DFT results

SrPbTi2O6 (I-42m, no. 121) was studied in DFT (r2SCAN) (remark: doubtful), where its hole mass (harmonic mean over directions) equals 1.058 m_e.